[PBEsol ΔSCF on r2SCAN+rVV10 geometries] bare α-Al2O3(0001), surface Al atom (bonded to 3 O, and to C of the adsorbate; 0.4 Å above the adsorbate-free surface's top heavy atom) beside reacted GaEt3 (split into C4H10Ga (on Al and O) and C2H5 (on Al)), coverage 0.73 per nm² (remark: its lab check passed, but had no case like this; its calibration, in a metal, may not carry over; other products may be lower): Al 2p3/2 core ionization energy (relative to the vacuum level of the surface with no adsorbate, calibrated using one experimental peak) = 78.48 eV